When Mn5Si3-type Y5Si3 (structure optimized with r2SCAN) is calculated with HSE06 + Boltzmann transport with a constant relaxation time (remark: the same calculation in r2SCAN missed its lab check on Hall coefficients for a constant mean free path), the 295 K ordinary Hall coeff. (low field, B along a, − for electrons, + for holes) is -14.7 ×10⁻¹⁰ m³/C, the ordinary weak-field Hall coefficient at 295 K with the field along the c axis (negative for electron-like carriers) is -27.1 ×10⁻¹⁰ m³/C and the ordinary R_H at 295 K (low-field limit, directional average, negative if electron-like) is -18.8 ×10⁻¹⁰ m³/C.

When Nb2SnC MAX phase (structure optimized with r2SCAN) is calculated with LAK + Boltzmann transport with a constant relaxation time (remark: the same calculation in r2SCAN missed its lab check on Hall coefficients for a constant mean free path; a component's sign depends on the scattering that is assumed), the 295 K ordinary Hall coeff. (low field, B along a, − for electrons, + for holes) is -3.46 ×10⁻¹⁰ m³/C, the ordinary weak-field Hall coefficient at 295 K with the field along the c axis (negative for electron-like carriers) is -0.141 ×10⁻¹⁰ m³/C and the ordinary R_H at 295 K (low-field limit, directional average, negative if electron-like) is -2.36 ×10⁻¹⁰ m³/C.